compound & space group & functional & result & measured \\
\hline
ScTiN2 & I4_1/amd & GGA-PBEsol & density 4.97 g/cm^3; total density of states (TDOS) at EF 0.32 per eV per atom & - \\
La2Te3Cl & P2_1/c & r²SCAN & density 6.27 g/cm^3; energy above the convex hull of competing phases 3 meV per atom; cohesive energy Ec 4.63 eV/atom; total density of states (TDOS) at EF 0.03 per eV per atom & - \\
Br3Cl & Pmmn & r2SCAN+rVV10 & density 3.88 g/cm^3; energy above the convex hull of competing phases -5 meV per atom; cohesive energy Ec 1.51 eV/atom & - \\
lead thiosilicate & Ibam & r²SCAN & density 4.61 g/cm^3; energy above the convex hull of competing phases 100 meV per atom; cohesive energy Ec 3.81 eV/atom & Pb2SiS4 (monoclinic, P21/c): density = 5.44 g/cm³ (directly measured density) \\
ilmenite-type magnesium metastannate & - & r²SCAN & density 5.62 g/cm^3; energy above the convex hull of competing phases 9 meV per atom; cohesive energy Ec 5.01 eV/atom & - \\
Tb4N2Se3 & C2/m & r²SCAN & density 7.18 g/cm^3; energy above the convex hull of competing phases -17 meV per atom & - \\
Rb2Pb2O3 & I213 & r2SCAN+rVV10 & density 6.48 g/cm^3; energy above the convex hull of competing phases -57 meV per atom; cohesive energy Ec 3.77 eV/atom & - \\
rhombohedral graphitic C3N4 & R3m & r2SCAN+rVV10 & density 2.52 g/cm^3; energy above the convex hull of competing phases 329 meV per atom; cohesive energy Ec 5.74 eV/atom & C3N4 (cubic (c-C3N4), primitive): density = 2.62 g/cm³ (X-ray density, recovered to ambient, X-ray diffraction) \\
Rb2PdSe2 & Immm & r2SCAN+rVV10 & density 5.02 g/cm^3; energy above the convex hull of competing phases -53 meV per atom; cohesive energy Ec 3.35 eV/atom & - \\
InGaS2 & R3m & rev-vdW-DF2 & density 4.29 g/cm^3; energy above the convex hull of competing phases 37 meV per atom & - \\
strontium boride & Pm-3m & r²SCAN & density 3.45 g/cm^3; energy above the convex hull of competing phases -253 meV per atom; total density of states (TDOS) at EF 0.01 per eV per atom & density = 3.43 g/cm³ (cubic) \\
B2 LaCd & - & GGA-PBEsol & density 7.24 g/cm^3; total density of states (TDOS) at EF 1.34 per eV per atom & - \\
Na2O2 & Cmce & r2SCAN+rVV10 & density 2.58 g/cm^3; energy above the convex hull of competing phases 14 meV per atom; cohesive energy Ec 3.21 eV/atom & Na2O2 (hexagonal, P-62m): density = 2.6 g/cm³ \\
YAgSb2 & P4/nmm & r²SCAN & density 7.43 g/cm^3; energy above the convex hull of competing phases -5 meV per atom; cohesive energy Ec 3.72 eV/atom; total density of states (TDOS) at EF 0.27 per eV per atom & - \\
MgZnGeSe4 & I-4 & r2SCAN+rVV10 & density 4.45 g/cm^3; energy above the convex hull of competing phases 36 meV per atom; cohesive energy Ec 3.38 eV/atom & - \\
RbOs2P2 & I4/mmm & r2SCAN+rVV10 & density 8.38 g/cm^3; energy above the convex hull of competing phases -2 meV per atom; cohesive energy Ec 5.45 eV/atom; total density of states (TDOS) at EF 0.42 per eV per atom & - \\
dihafnium sulfide & P6_3/mmc & r²SCAN & density 11.26 g/cm^3; energy above the convex hull of competing phases 119 meV per atom; cohesive energy Ec 6.28 eV/atom; total density of states (TDOS) at EF 0.80 per eV per atom & density = 11 g/cm³ (x-ray) \\
CsSrPSe2S2 & Pnma & r2SCAN+rVV10 & density 3.77 g/cm^3; cohesive energy Ec 3.86 eV/atom & - \\
Y2Nb3Ge4 & P2_1/c & r²SCAN & density 7.31 g/cm^3; energy above the convex hull of competing phases 10 meV per atom; cohesive energy Ec 5.59 eV/atom; total density of states (TDOS) at EF 0.47 per eV per atom & - \\
BaAg6O8Cl & Fm-3m & r²SCAN & density 6.20 g/cm^3; energy above the convex hull of competing phases 74 meV per atom; cohesive energy Ec 3.24 eV/atom; total density of states (TDOS) at EF 0.45 per eV per atom & - \\
Sr2Au3Ge5 & Ibam & GGA-PBE & density 8.41 g/cm^3; energy above the convex hull of competing phases -2 meV per atom; cohesive energy Ec 3.56 eV/atom; total density of states (TDOS) at EF 0.32 per eV per atom & - \\
KSnSb & R-3m & r2SCAN+rVV10 & density 4.29 g/cm^3; energy above the convex hull of competing phases -47 meV per atom; cohesive energy Ec 2.83 eV/atom & - \\
disilver sulfide & P2_12_12_1 & r²SCAN & density 7.50 g/cm^3; energy above the convex hull of competing phases 21 meV per atom; cohesive energy Ec 3.00 eV/atom & Ag2S (P21/c): density = 7.326 g/cm³ (298 K), cohesive energy = 3.03 eV per atom (heats of formation) \\
ScCrS3 & C2 & r²SCAN & density 3.34 g/cm^3; cohesive energy Ec 4.82 eV/atom & - \\
VCrB4 & R3m & r²SCAN & density 5.02 g/cm^3; energy above the convex hull of competing phases 62 meV per atom; cohesive energy Ec 5.99 eV/atom; total density of states (TDOS) at EF 0.34 per eV per atom & - \\
LiMg3CoO5 & R3m & r2SCAN+rVV10 & density 4.07 g/cm^3; cohesive energy Ec 5.04 eV/atom & - \\
Ba3TeO4Br2 & Amm2 & r2SCAN+rVV10 & density 5.39 g/cm^3; energy above the convex hull of competing phases 19 meV per atom; cohesive energy Ec 4.83 eV/atom & - \\
NiCr2Se2S2 & Imma & r²SCAN & density 4.98 g/cm^3; cohesive energy Ec 4.02 eV/atom; total density of states (TDOS) at EF 0.18 per eV per atom & - \\
delafossite Ag3Zn2SbO6 & - & r2SCAN+rVV10 & density 7.22 g/cm^3; energy above the convex hull of competing phases -51 meV per atom; cohesive energy Ec 3.89 eV/atom & - \\
Ruddlesden-Popper distrontium stannate & I4/mmm & r²SCAN & density 5.72 g/cm^3; energy above the convex hull of competing phases 6 meV per atom; cohesive energy Ec 5.24 eV/atom & - \\
titanium(IV) oxide & P2/m & r²SCAN & density 4.14 g/cm^3; energy above the convex hull of competing phases 41 meV per atom; cohesive energy Ec 6.74 eV/atom & TiO2 (rutile, P42/mnm): density = 4.25 g/cm³ (from X-ray cell), cohesive energy = 6.5805 eV per atom (0 K) \\
CuGaGe2N4 & I-4 & r²SCAN & density 6.25 g/cm^3; energy above the convex hull of competing phases 66 meV per atom; cohesive energy Ec 4.40 eV/atom & - \\